{"compound": "beta-Ga2O3 (C2/m) containing 3.2×10²¹ tin atoms per cubic centimeter in place of 8.33% of its gallium atoms", "system": "periodic array of neutral dopants, site beside 6 O, at the undoped r2SCAN lattice, site symmetry m, no spin-orbit coupling", "method": "HSE06 on r2SCAN geometries", "remark": "not checked against measurements", "penetration of the Fermi level into the conduction band of the impurity-free host with as many electrons in a uniform positive background [eV]": 2.039}
{"compound": "amorphous InGaZnO4 (cooled at 3 K/ps)", "system": "H atom (neighbours Zn at 1.65 Å (which has 3 O), Ga at 1.76 Å (3 O); nearest O at 2.73 and 2.75 Å; H at 2.27 Å) at an O vacancy holding two H (charge 0; as two H on metals; the missing O was bonded to 2 In, 1 Ga and 1 Zn; nearest metals Ga at 1.7 Å, Zn at 2.0 Å, In at 2.2 Å, In at 2.6 Å and Zn at 3.3 Å)", "method": "HSE06 on r2SCAN geometries", "remark": "such values missed their lab check, which had only other elements; a learned potential made the glass", "²H quadrupolar coupling constant (C_Q) [MHz]": 0.059, "quadrupolar asymmetry parameter η_Q": 0.43}
{"compound": "a-InZnO (In:Zn = 1:5)", "system": "Zn atom (bonded to 4 O; 3.42 Å from the defect) at interstitial H (charge -1; as H on metal; nearest metals Zn at 1.6 Å, In at 2.1 Å, Zn at 2.6 Å, Zn at 3.2 Å and Zn at 3.2 Å)", "method": "HSE06 on r2SCAN geometries", "remark": "such values missed their lab check; a learned potential made the glass; usually not the lowest form at this charge", "⁶⁷Zn quadrupole coupling constant (C_Q) [MHz]": 17.5}
{"compound": "nickel monoaluminide", "space_group": "Pm-3m", "system": "Al_i center", "method": "r2SCAN + dilute-defect thermodynamics", "remark": "not checked against measurements; a host atom left its site as it relaxed; may not be converged with the cell's size; may depend on the cell's size", "low-temperature effective formation energy at exact stoichiometry [eV]": 5.87}
{"compound": "RhCl(PF3) + PF3⁺ product channel in the gas-phase dissociation of RhCl(PF3)2⁺", "method": "ωB97M-V//ωB97X-D3(BJ)", "remark": "not checked against measurements; a ground state's spin is unsure", "reaction energy for dissociation at 0 K [eV]": 4.36}
{"compound": "aqueous reaction HF + H6O9Si3 (SMILES O[Si]1(O)O[Si](O)(O)O[Si](O)(O)O1) → Si(OH)3(OSi(OH)2(OSiF(OH)2))", "system": "undissociated molecules at 1 mol/L in pure water, no explicit solvent", "method": "ωB97M-V/C-PCM//B3LYP-D4", "remark": "checked against only a few measurements", "Gibbs free energy of reaction at 25 °C [kJ mol⁻¹]": -15.2}
{"compound": "α-cristobalite SiO2(101) with 4.9 Q3 silanols (single Si-OH) per nm²", "system": "reaction O-AlEt2* → O-Al(CH2CH2)* + C2H6 (hydrogen transfer between ligands; following O-H* + AlEt3 → O-AlEt2* + C2H6; the grafted Al is bonded to one O and one OH of the surface), 1.63 nm² cell", "method": "transition-state theory on r2SCAN+rVV10", "remark": "not checked against measurements; a lower path may exist", "log10(k/s⁻¹) at 100 °C": -25.3, "log10(k/s⁻¹) at 200 °C": -17.2, "log10(k/s⁻¹) at 300 °C": -11.9, "log10(k/s⁻¹) at 400 °C": -8.2}
{"compound": "gas-phase dissociative ionization e⁻ + GeH3(OiPr) → GeH2(OiPr)⁺ + H + 2 e⁻", "method": "CCSD(T)//ωB97X-D3(BJ)", "remark": "not checked against measurements", "thermochemical threshold E_th(0 K) [eV]": 10.58}
{"compound": "aqueous-phase [NbO(C3H2O4)(OH)2(H2O)]−", "system": "distorted octahedral, singlet, ligand bound by 2 carboxyl O; ligand, in any protonation state: malonate", "method": "B3LYP-D4/C-PCM with no outer waters", "shortest distance from Nb to a coordinated carboxyl O atom [Å]": 2.106, "Nb–O(ligand carboxyl) bond length (max.) [Å]": 2.112, "d(Nb–O_oxo) [Å]": 1.733, "length of the Nb–O(H) bond [Å]": 1.956, "Nb–OH₂ distance [Å]": 2.457}
{"compound": "zinc blende GeSi", "system": "W_Si center", "method": "r2SCAN with HSE06 band edges", "remark": "spin-orbit coupling matters here, and is left out; less sure for a partly filled d or f shell; a charge may not be stable", "(0/1−) thermodynamic transition level above the valence band edge [eV]": 1.05, "(0/1−) thermodynamic transition level below the conduction band edge [eV]": 0.04}
{"compound": "zinc blende GaN with Er on 50% of the cation sites", "system": "stress-free, one quasi-random Ga24Er24N48 cell", "method": "r2SCAN+rVV10", "unit-cell volume per cation site [Å³]": 28.31}
{"compound": "Y-Ta co-doped m-ZrO2 (P21/c), 6.25 cat% Y and 6.25 cat% Ta", "system": "clamped to the polar phase's (001) plane at -2% biaxial strain, in its own lowest orientation, one quasi-random Zr28Y2Ta2O64 cell", "method": "LDA", "remark": "not checked against measurements", "mean static relative permittivity at constant strain": 18.8, "strain-clamped static relative permittivity normal to the film, longest cell axis out of plane and unique twofold axis in plane": 15.8, "orientationally averaged ε_∞": 5.33, "ε_min^S (static, smallest principal value)": 15.6, "intermediate principal component of the static permittivity tensor (clamped)": 19.7, "maximum principal static dielectric constant, strain-clamped": 21.0}
{"compound": "I atom loss from gaseous GaBr2I to form GaBr2", "method": "B2GP-PLYP-D3(BJ)//ωB97X-D3(BJ)", "remark": "not checked against measurements", "bond dissociation energy (BDE) at 0 K [eV]": 2.88}
{"compound": "a Wulff-shaped particle of tetragonal (P42/nmc) HfO2", "system": "with water at a chemical potential of -1.5 eV from a free molecule's energy at 0 K, from bulk and surface energies alone", "method": "PBEsol on r2SCAN+rVV10 geometries", "remark": "the same calculation in r2SCAN+rVV10 missed its lab check; rough under about 2 nm", "equivalent sphere diameter below which it is more stable than the monoclinic (P21/c) phase (at that phase's density) [nm]": 0.85}
{"compound": "SiO2 on the polar faces of 4H-SiC", "system": "O vacancy (charge +2; 1.7 Å into the amorphous SiO2 from the interface at the C face (000-1) of 4H-SiC; nearest its centre are O at 2.0 Å, Si at 2.0 Å and O at 2.4 Å) in a stack", "method": "PBEsol on HSE06 geometries", "remark": "atoms' shifts narrowly missed their lab check; one small model of the interface", "initial-state shift in the 1s binding energy of one carbon atom caused by the defect centered 3.0 Å away [eV]": 1.12, "initial-state shift in the 2p binding energy of one silicon atom caused by the defect centered 3.1 Å away [eV]": 1.24, "initial-state shift in the 1s binding energy of one oxygen atom caused by the defect centered 3.2 Å away [eV]": 0.79, "initial-state shift in the 1s binding energy of one carbon atom caused by the defect centered 3.3 Å away [eV]": 1.16, "defect-induced Si 2p core-level binding energy shift (initial-state approximation, single atom at 3.5 Å from the defect centre, lower-valued of 2 groups there) [eV]": 1.07, "initial-state contribution to the defect-induced Si 2p binding-energy shift ΔE_B of an individual atom 3.5 Å from the defect center (algebraically higher of 2 distinct shifts at that distance) [eV]": 1.32}
{"compound": "zinc and zirconium co-doped GaN, rocksalt phase, at 25% and 25% of the cation sites, respectively", "system": "stress-free, one quasi-random Ga24Zn12Zr12N48 cell", "method": "LDA", "remark": "the same calculation in HSE06 missed its lab check", "calculated electronic band gap (counting any defect levels) [eV]": 1.43}